DFT (r2SCAN) gives YLiSe$_2$ (R-3m, no. 166) an energy to give off solid Se of 3.15 eV per Se atom and a mass that the first step gives off as Se of 6.2 %.